DFT results

amorphous InGaZnO4 of low density (4.75 g/cm³), O atom (bonded to 3 In; 3.47 Å from the defect) at an O vacancy (charge +2; the missing O was bonded to 2 In and 1 Ga; nearest metals Ga at 1.7 Å, In at 2.5 Å, In at 2.7 Å, Zn at 3.1 Å and In at 3.4 Å) by r2SCAN (remark: not checked against measurements; a learned potential made the glass; without the cell's charged background, about 0.2 eV higher per unit of positive charge; with the core hole its sign may differ) => initial-state chemical shift of the O 1s binding energy from its mean in the defect-free film 0.05 eV, defect-induced initial-state shift in the O 1s binding energy of the same atom 0.35 eV